Simulation summary

Compound, Space group, Theory, Maximum zone-centre vibrational frequency of the computational cell [cm⁻¹], Mixing enthalpy with respect to Cc Cd2HgSe3 and Cc Cd2ZnSe3 [meV per atom]
Cd4ZnHgSe6, P1, HSE06, 195.1, 2.866